r2SCAN+rVV10 run on C₁₆H₁₂FeN₈ (space group C2/c, monoclinic) finished: mean atomic volume = 10.7 A^3/atom
r2SCAN+rVV10 run on AuSCl5 (space group P21/c) finished: mean atomic volume = 26.5 A^3/atom
r2SCAN+U run on Na2CoCl4 (space group Pnma) finished: mean atomic volume = 25.1 A^3/atom
r2SCAN run on MnCu₂Al₃ (space group P4/mmm, tetragonal) finished: mean atomic volume = 13.2 A^3/atom
r2SCAN run on NiPt₂ (space group P3̄m1, trigonal) finished: mean atomic volume = 14.1 A^3/atom
r2SCAN run on BaPdAgSn₂ (space group P4/nmm, tetragonal) finished: mean atomic volume = 25.5 A^3/atom
r2SCAN+U run on Na₄NiF₆ (space group R3̄c, rhombohedral) finished: mean atomic volume = 12.0 A^3/atom
r2SCAN run on Au₅Sn₆ (space group C2/m, monoclinic) finished: mean atomic volume = 25.0 A^3/atom